* BaPtSe6 (barium platinum selenide) (space group P-1): HSE06 density 4.841 g/cm³, mean distance to the nearest neighbour 2.486 Å, lattice constant a 5.905 Å, lattice constant b 6.164 Å, lattice constant c 8.034 Å, mean distance from the Se site to its first shell of neighbours 2.387 Å
* S4 Se6 Ti2 W3 (space group P3m1): rVV10 density 6.727 g/cm³, mean distance to the nearest neighbour 2.518 Å, lattice constant a 3.406 Å, lattice constant c 30.69 Å, mean distance from the W site to its 6 nearest neighbours 2.551 Å
* Nb-V-Au compound Nb3VAu4 (space group I4/mmm): r²SCAN density 13.61 g/cm³, mean distance to the nearest neighbour 2.860 Å, lattice constant a 5.720 Å, lattice constant c 8.335 Å, mean distance from Nb to its 12 nearest neighbours 2.889 Å, mean distance from V to its 12 nearest neighbours 2.889 Å
* Ca1 Mg4 Sn2 Sr1 Zn2 (space group Amm2): r²SCAN density 3.925 g/cm³, mean distance to the nearest neighbour 2.860 Å, lattice constant a 6.396 Å, lattice constant b 6.385 Å, lattice constant c 12.29 Å, mean distance from the Zn site to its 5 nearest neighbours 2.775 Å
* NaO3 (sodium oxide) (space group P21): r²SCAN density 2.272 g/cm³, mean distance to the nearest neighbour 1.598 Å, lattice constant a 4.343 Å, lattice constant b 4.082 Å, lattice constant c 6.145 Å, β of the conventional cell 107.7 °
* Mo2Sn2PtS10 (molybdenum tin platinum sulfide) (space group P-3m1): r2SCAN+rVV10 density 5.197 g/cm³, mean distance to the nearest neighbour 2.470 Å, lattice constant a 3.490 Å, lattice constant c 28.63 Å, mean distance from the Mo site to its 6 nearest neighbours 2.462 Å
* Pb3 Se5 Te1 Zn3 (space group P3m1): r²SCAN density 6.052 g/cm³, mean distance to the nearest neighbour 2.638 Å, lattice constant a 4.114 Å, lattice constant c 25.09 Å, mean distance from the Pb site to its 4 nearest neighbours 3.022 Å
* Au1 S2 Sb1 (space group Pnma): r2SCAN+D3(BJ) density 6.869 g/cm³, mean distance to the nearest neighbour 2.425 Å, lattice constant a 6.310 Å, lattice constant b 3.826 Å, lattice constant c 15.34 Å, mean distance from the Au site to its 4 nearest neighbours 2.516 Å
* Y-Co-Ni-Sn compound YCo2Ni2Sn (space group Cmmm): r²SCAN density 7.882 g/cm³, mean distance to the nearest neighbour 2.539 Å, lattice constant a 4.955 Å, lattice constant b 9.160 Å, lattice constant c 4.112 Å, mean distance from Ni to its 8 nearest neighbours 2.498 Å
* TaVN2 (tantalum vanadium nitride) (space group Cmc21): r²SCAN density 11.10 g/cm³, mean distance to the nearest neighbour 2.130 Å, lattice constant a 5.525 Å, lattice constant b 5.694 Å, lattice constant c 4.944 Å, mean distance from the V site to its 6 nearest neighbours 2.146 Å
* In-Ti-Rh compound In3TiRh4 (space group P4/mmm): r²SCAN density 10.43 g/cm³, mean distance to the nearest neighbour 2.733 Å, lattice constant a 4.334 Å, lattice constant c 6.812 Å, mean distance from the In site to its 8 nearest neighbours 2.772 Å
* CaIn2O4 (calcium indium oxide) (space group Fd-3m), -1.2% biaxial strain in the (001) plane: HSE06 density 5.611 g/cm³, mean distance to the nearest neighbour 2.189 Å, shortest distance from Ca to its first shell of neighbours 2.228 Å, longest distance from Ca to its first shell of neighbours 2.228 Å, strain normal to the (001) plane 1.662 %
* Ca-In-Sn compound Ca2InSn (space group P4/mmm): r²SCAN density 4.684 g/cm³, mean distance to the nearest neighbour 3.357 Å, lattice constant a 4.953 Å, lattice constant c 4.534 Å, mean distance from the In site to its 8 nearest neighbours 3.357 Å
* KNaMgTe2 (potassium sodium magnesium telluride) (space group I-4m2): HSE06 density 3.315 g/cm³, mean distance to the nearest neighbour 3.126 Å, lattice constant a 4.728 Å, lattice constant c 15.31 Å, mean distance from the Mg site to its 8 nearest neighbours 3.131 Å
* Co-Ni-Pt-Cu compound Co4Ni3Pt3Cu2 (space group I4/mmm): r²SCAN density 12.85 g/cm³, mean distance to the nearest neighbour 2.547 Å, lattice constant a 3.635 Å, lattice constant c 21.98 Å, mean distance from Pt to its 12 nearest neighbours 2.577 Å, mean distance from Ni to its 12 nearest neighbours 2.577 Å
* BeZn4S5 (beryllium zinc sulfide) (space group R3m): r²SCAN density 3.856 g/cm³, mean distance to the nearest neighbour 2.262 Å, lattice constant a 3.740 Å, lattice constant c 45.94 Å, mean distance from the S site to its 4 nearest neighbours 2.294 Å
* W-Ti compound W3Ti (space group Pmm2): r²SCAN density 15.42 g/cm³, mean distance to the nearest neighbour 2.590 Å, lattice constant a 5.066 Å, lattice constant b 5.069 Å, lattice constant c 5.026 Å, mean distance from the Ti site to its first shell of neighbours 2.887 Å
* WC-type ZrSe (space group P-6m2): r²SCAN density 7.021 g/cm³, mean distance to the nearest neighbour 2.750 Å, lattice constant a 3.579 Å, lattice constant c 3.628 Å, mean distance from the Zr site to its 6 nearest neighbours 2.750 Å
* Al2 Ge2 O7 (space group C2/m): r²SCAN density 4.401 g/cm³, mean distance to the nearest neighbour 1.768 Å, lattice constant a 5.970 Å, lattice constant b 8.292 Å, lattice constant c 4.853 Å, β of the conventional cell 102.2 °
* bixbyite Al2O3: HSE06 density 3.876 g/cm³, mean distance to the nearest neighbour 1.857 Å, lattice constant a 8.874 Å, mean distance from the Al site to its 6 nearest neighbours 1.913 Å; vs measured: Al2O3 (phase not stated): density = 3.97 g/cm³ (298 K, fibers)
* Ta2O3 (tantalum oxide) (space group C2/c): PBEsol density 12.21 g/cm³, mean distance to the nearest neighbour 2.070 Å, lattice constant a 9.301 Å, lattice constant b 5.233 Å, lattice constant c 5.120 Å, β of the conventional cell 116.5 °
* Br3 I1 O2 V2 (space group P1): r2SCAN+rVV10 density 4.642 g/cm³, mean distance to the nearest neighbour 2.109 Å, lattice constant a 3.732 Å, lattice constant b 7.010 Å, lattice constant c 7.370 Å, mean distance from the V site to its 2 nearest neighbours 1.866 Å
* NaCdCl3 (space group Pm-3m): PBEsol density 2.966 g/cm³, mean distance to the nearest neighbour 2.780 Å, lattice constant a 5.134 Å, mean distance from the Na site to its 12 nearest neighbours 3.631 Å
* Mg3Hg2O5 (magnesium mercury oxide) (space group R-3m): r²SCAN density 8.149 g/cm³, mean distance to the nearest neighbour 2.183 Å, lattice constant a 3.120 Å, lattice constant c 40.18 Å, mean distance from the Hg site to its 6 nearest neighbours 2.438 Å
* LuSc2InN (lutetium scandium indium nitride) (space group P4/mmm): r²SCAN density 7.051 g/cm³, mean distance to the nearest neighbour 2.439 Å, lattice constant a 4.478 Å, lattice constant c 4.624 Å, mean distance from the Lu site to its 2 nearest neighbours 2.312 Å
* Ta3Mg (space group P4/mmm): r²SCAN density 12.69 g/cm³, mean distance to the nearest neighbour 2.851 Å, lattice constant a 3.382 Å, lattice constant c 6.489 Å, mean distance from the Mg site to its 14 nearest neighbours 3.129 Å
* MoAg8 (space group I4/mmm): r²SCAN density 10.07 g/cm³, mean distance to the nearest neighbour 2.890 Å, lattice constant a 8.698 Å, lattice constant c 4.180 Å, mean distance from the Mo site to its 12 nearest neighbours 2.925 Å
* Ni-Cu-In compound Ni2CuIn (space group Fm-3m): r²SCAN density 9.502 g/cm³, mean distance to the nearest neighbour 2.560 Å, lattice constant a 5.913 Å, shortest distance from Ni to another atom 2.560 Å
* Ge1 Mg2 O4 (space group P-3m1): r²SCAN density 4.001 g/cm³, mean distance to the nearest neighbour 1.848 Å, lattice constant a 5.994 Å, lattice constant c 4.941 Å, mean distance from the Ge site to its 4 nearest neighbours 1.767 Å; vs measured: Ge1 Mg2 O4 (orthorhombic, Pnma): density = 4.02 g/cm³
* O1 Te5 Zn6 (space group P31m): r²SCAN density 5.805 g/cm³, mean distance to the nearest neighbour 2.359 Å, lattice constant a 7.157 Å, lattice constant c 6.747 Å, mean distance from O to its 4 nearest neighbours 2.034 Å, mean distance from Te to its 4 nearest neighbours 2.655 Å
* HfTe2 (hafnium telluride) (space group P63mc): r2SCAN+rVV10 density 7.660 g/cm³, mean distance to the nearest neighbour 2.882 Å, lattice constant a 3.973 Å, lattice constant c 13.76 Å, mean distance from the Hf site to its 6 nearest neighbours 2.883 Å
* CaCuGe (calcium copper germanide) (space group P4/nmm): r²SCAN density 4.905 g/cm³, mean distance to the nearest neighbour 2.671 Å, lattice constant a 4.203 Å, lattice constant c 6.755 Å, mean distance from the Cu site to its 12 nearest neighbours 2.827 Å